## Pt<sub>4</sub>SiGe<sub>3</sub> in Pmm2
GGA-PBEsol results
ΔE<sub>f</sub>: 0.37 eV/atom

## Nb<sub>4</sub>Cu in Fmmm
HSE results
ΔE<sub>f</sub>: 0.04 eV/atom

## MgCd<sub>3</sub>Hg<sub>2</sub>Te<sub>6</sub> in P3m1
r2SCAN+D4 results
remark: doubtful: it includes the strain energy of another functional's geometry
ΔE<sub>f</sub>: -0.50 eV/atom

## Gd<sub>6</sub>Ga<sub>2</sub>CO in Fm-3m
GGA-PBEsol results
ΔE<sub>f</sub>: -0.99 eV/atom